{"compound": "a-Si3N4 surface at coverages of 4.3 nm⁻² for NH2 and 4.3 nm⁻² for NH", "system": "surface N atom (bonded to 3 Si; 3.6 Å below the adsorbate-free surface's top heavy atom) beside reacted MeSO3H (split into CH3O3S (on Si) and H (on N)), surface coverage 0.86 nm⁻²", "method": "HSE06 ΔSCF on r2SCAN+rVV10 geometries", "remark": "its lab check passed, but had no case like this; one small patch, and a learned potential made the glass; the surface is metastable, as it has a lower form; other products may be lower", "N 1s core-electron binding energy (CEBE) from the adsorbate-free substrate's vacuum level on a scale anchored to one measured line [eV]": 401.24, "N 1s BE shift from the substrate signal [eV]": 0.17}